{"formula": "hydroxylated monoclinic ZrO2(-111), with 4.5 bridging OH per nm²", "case": "Hf atom (in C4H13HfN2O; bonded to 2 N and O, and to 2 O of the surface) of the adsorbed product of the step O-Hf(NMe2)3* + H2O → O-Hf(NMe2)2(OH)* + HNMe2 (earlier: Hf(NMe2)4 binds at O-H and loses NMe2 as HNMe2), coverage 0.75 per nm²", "xc": "r2SCAN ΔSCF on r2SCAN+rVV10 geometries", "remark": "its lab check passed, but had no case like this; its calibration, in a metal, may not carry over; the product may have lower forms; less sure for a transition metal in a compound", "Hf 4f7/2 BE (vs. E_vac of the adsorbate-free surface, one-point calibration to experiment) [eV]": 20.36}
{"formula": "amorphous In-Ga-Zn oxide (In:Ga:Zn = 1:3:2)", "case": "Ga atom (bonded to 4 O; 2.86 Å from the defect) at an O vacancy holding one H (charge +1; as H on metal; the missing O was bonded to 2 Ga and 1 Zn; nearest metals Ga at 1.8 Å, Ga at 1.9 Å, Zn at 2.2 Å, Ga at 2.9 Å and Zn at 3.4 Å)", "xc": "LAK on r2SCAN geometries", "remark": "such values missed their lab check; a learned potential made the glass", "⁷¹Ga quadrupolar coupling constant C_Q [MHz]": 24.5}
{"formula": "h-BN", "case": "Si_B-N_B, at the measured lattice, charge +1, atom: Si with 4 N at 1.66 to 1.94 Å, part of the defect", "xc": "DFT (r2SCAN)", "ground-state q_Bader(Si) [e]": 3.05}
{"formula": "2H-phase MoS2 (P63/mmc) with 4.17% Tc-for-Mo substitution (dopant concentration 7.7×10²⁰ cm⁻³)", "case": "bulk vdW solid, neutral dopant array, undoped-host lattice parameters from r2SCAN+rVV10, site point group mm2, SOC off", "xc": "TASK on r2SCAN+rVV10 geometries", "remark": "not checked against measurements; another form is close in energy, and other methods may prefer it", "change in energy on doping of the lowest component of the split majority-spin conduction band edge [eV]": -0.167, "lowest majority-spin CBM sublevel spectral weight [%]": 10, "shift ΔE of the second-lowest CBM-derived majority-spin level upon doping [eV]": 0.007, "w_2 of the split conduction band minimum (majority spin) [%]": 73}
{"formula": "SrO-terminated tetragonal SrTiO3(001), initially clean, with 0.8 HBr nm⁻² adsorbed", "case": "reaction HBr(g) → HBr(surface, split or whole), 1.21 nm² surface cell", "xc": "RPA@PBEsol//r2SCAN+rVV10", "remark": "not checked against measurements", "ΔE_r averaged over coverage from 0 to this value [eV]": -2.72}
{"formula": "hydrolytic Si–Si scission of Si(OH)3-Si(SiH3)(GeH3)2, a cluster model for SiGe, in water", "case": "associative reaction in pure water with 3 more waters included explicitly", "xc": "ωB97M-V/SMD//B3LYP-D4", "remark": "this method missed its lab check", "G(reactant complex) − G(separated reactants) at 25 °C [kJ mol⁻¹]": 5.0, "relative Gibbs energy of TS1 (Si-O formation, 25 °C, separated reactants taken as zero) [kJ mol⁻¹]": 54.6, "relative free energy ΔG of the adduct IM1 at 25 °C (separated reactants taken as zero) [kJ mol⁻¹]": 46.7, "Gibbs energy ΔG of the second TS (silicon–silicon bond cleavage and hydrogen transfer) relative to the separate reactants at 25 °C [kJ mol⁻¹]": 83.9, "relative Gibbs energy ΔG of INT2 (bond cleaved, incoming group bound to the central atom, 25 °C, separated reactants as zero) [kJ mol⁻¹]": 45.9, "product-complex free energy at 25 °C, referenced to the free reactants [kJ mol⁻¹]": -87.1}
{"formula": "rutile GeO2", "sg": "P4_2/mnm, no. 136", "case": "Si_Ge-N_O, charge 0, spin 1/2, about C2v symmetry, nucleus: Ge with 6 O at 1.88 to 1.93 Å, 4.41 Å from the atom with the most spin", "xc": "r2SCAN on HSE06 geometries", "nuclear quadrupole coupling constant C_Q of ⁷³Ge [MHz]": 16.2, "Voronoi spin population of the atom [electrons]": -0.001}
{"formula": "Ge(110) surface with all other sites capped by H", "case": "band of the rock of BH2 bonded to Ge (one mode per cell) at the reacting site after the step BH3(g) → BH2* + H* (at two bonded surface atoms (bare Ge and bare Ge)), cell area 1.4 nm²", "xc": "r2SCAN+rVV10", "remark": "the product may have lower forms", "harm. freq. [cm-1]": 623, "harmonic freq. (deuterated, H → D) [cm-1]": 480}